Computed values

compound, symmetry, theory, remark, mixing enthalpy with respect to Ibam ZnSiO3 and Ibam MgSiO3 [meV per atom]
MgZnSi2O6, I222, HSE12s, doubtful: it includes the strain energy of another functional's geometry, -3.611